revPBE+D3 run on cubic CsRbCd₂F₆ (space group Fm3̄m) (remark: doubtful: the cell and its end members may not have kept one structure) finished: mixing energy relative to CsCdF₃ and RbCdF₃ in the Pm3̄m structure = 2.075 meV per atom
DFT-LDA run on rhombohedral AgFeO₂ (space group R3̄m) finished: D(E) averaged from about 0.4 eV below to about 0.4 eV above EF = 0.683 states/eV per atom, spin polarisation in the vicinity of the Fermi level = -79.20 %, largest on-site spin moment = 1.076 μ_B
WC run on monoclinic Ti₃NbCN₃ (space group Cm), (010)-oriented surface, film 6.0 angstroms in thickness finished: computed band-gap energy = 0.0 eV
GGA-PBEsol run on trigonal Ge₂SiC (space group P3m1), (112̄0)-oriented surface, film 8.8 angstroms in thickness finished: γ_surf = 0.7 J/m^2
PW91 run on In2GaSb3 (space group Imm2), (010) surface, 6.9 Å film finished: E_vac − E_CBM = 4.3 eV
GGA-PBEsol run on orthorhombic PtSi, (001)-oriented surface, film 11.8 angstroms in thickness finished: average nearest-neighbour interatomic distance = 2.405 angstrom, geometric slab thickness excluding atomic radii = 10.80 angstrom, minimum nearest-neighbour distance = 2.368 angstrom
vdW-DF-cx run on monoclinic InScAl₂O₆ (space group P2₁/c), (001)-oriented surface, film 10.3 angstroms in thickness (remark: doubtful: it includes the strain energy of another functional's geometry) finished: γ_surf = 1.4 J/m^2
DFT-LDA run on monoclinic CoPtNi₂Si₄ (space group Pm) (remark: doubtful: it includes the strain energy of another functional's geometry) finished: formation enthalpy = -0.6 eV atom⁻¹